Ga-Zn-O in the amorphous phase (Ga:Zn at. ratio 1:5), Zn atom (bonded to 4 O; 2.95 Å from the defect) at interstitial H (charge -1; as H on metal; nearest metals Zn at 1.7 Å, Zn at 1.8 Å, Zn at 2.9 Å, Zn at 3.0 Å and Ga at 3.1 Å) / r2SCAN (remark: not checked against measurements; a learned potential made the glass; usually not the lowest form at this charge; without the cell's charged background, about 0.2 eV higher per unit of positive charge; with the core hole its sign may differ) / initial-state Zn 1s binding-energy shift (relative to its element's mean in the defect-free film): -0.16 eV / initial-state Zn 1s binding-energy shift (relative to the same atom without the defect): 0.25 eV
SiBr3I(ads) → SiBr2I(ads) + Br(ads) on HfSi(210) (Si termination, b < c < a setting) / r²SCAN+rVV10//rev-vdW-DF2 (remark: the same calculation in rev-vdW-DF2 missed its lab check; a lower path, on which other bonds change too, may exist; the barrier may be too low, as DFT didn't follow the whole path; it probably has a faster way to split) / energy of the transition state relative to the gas-phase reactant: -2.17 eV